With r2SCAN, we obtain for sigma-9 (114)[1-10] symmetric tilt grain boundary in bcc Mo containing Ti (solute concentration at the boundary of 1 atom/0.84 nm²) (remark: not checked against measurements) a segregation energy to the free surface, referenced to a substitutional solute in bulk Mo, most favourable site on either fracture surface (negative favours segregation) of -0.14 eV. With r2SCAN, we obtain for Ge at the coincidence interface of Mo(001) with TiN(001) (one solute atom per 0.79 nm², matched at 8:9 surface cells, rotated by 45°, TiN strained by -0.7% and -0.7%) (remark: not checked against measurements; an idealized interface, with no sites tried inside the TiN) an E<sub>seg</sub>^FS, solute from a bulk substitutional site in Mo to the TiN fracture surface (negative = binding) of 0.46 eV.